DFT results

α-AlF3(11-20), reaction Al* + 3 F* + HI(g) → Al vacancy + AlF2I(g) + HF(g) at a top Al atom (originally bonded to 5 F), 1.39 nm² cell
functional: HSE06-D3(BJ)//r2SCAN+rVV10
remark: r2SCAN+rVV10 missed its lab check on which materials etch
overall ΔE per removed atom: 4.12 eV

ZnF₂ (110), reaction Zn* + 2 F* + 2 CH3CN(g) → Zn vacancy + ZnF2(CH3CN)2(g) at a top Zn atom (originally bonded to 5 F), 1.65 nm² cell
functional: ωB97M-V//r2SCAN+rVV10
remark: not checked against measurements
overall ΔE per removed atom: 2.74 eV

fluorinated rutile SnO2(110), with 9.3 F per nm², reaction Sn* + 4 F* + 4 CH3OH(g) → Sn vacancy + Sn(OCH3)4(g) + 4 HF(g) at a top Sn atom (originally bonded to 5 O and 1 F), 1.29 nm² cell
functional: rev-vdW-DF2//r2SCAN+rVV10
remark: r2SCAN+rVV10 missed its lab check on which materials etch; sensitive to the slab's thickness
overall ΔE per removed atom: 5.80 eV

HfF4(-111), reaction Hf* + 4 F* + 3 SiH4(g) → Hf vacancy + HfH3F(g) + 3 SiH3F(g) at a top Hf atom (originally bonded to 6 F), 1.78 nm² cell
functional: r2SCAN+rVV10
remark: this method missed its lab check on which materials etch
overall ΔE per removed atom: 6.48 eV

glassy HfOF₂, reaction Hf* + 4 F* + 4 C2H6(g) → Hf vacancy + Hf(C2H5)4(g) + 4 HF(g) at a top Hf atom (originally bonded to 6 F), 1.39 nm² cell
functional: rev-vdW-DF2//r2SCAN+rVV10
remark: r2SCAN+rVV10 missed its lab check on which materials etch; one site of one small amorphous model
overall ΔE per removed atom: 12.15 eV

crystalline MgF₂ (P42/mnm), etch reaction MgF2(s) + NMe3(g) → MgF2(NMe3)(g)
functional: rev-vdW-DF2//r2SCAN+rVV10
remark: only r2SCAN+rVV10 has a lab check's verdict
overall ΔE per removed atom: 2.59 eV

CaF₂ (111), reaction Ca* + 2 F* + HNMe2(g) → Ca vacancy + CaF(NMe2)(g) + HF(g) at a top Ca atom (originally bonded to 7 F), 1.52 nm² cell
functional: HSE06-D3(BJ)//r2SCAN+rVV10
remark: r2SCAN+rVV10 missed its lab check on which materials etch
overall ΔE per removed atom: 8.06 eV

bulk PdCl2 (Pnnm), etch reaction PdCl2(s) + 2 THF(g) → PdCl2(THF)2(g)
functional: RPBE//r2SCAN+rVV10
remark: only r2SCAN+rVV10 has a lab check's verdict
overall ΔE per removed atom: 0.19 eV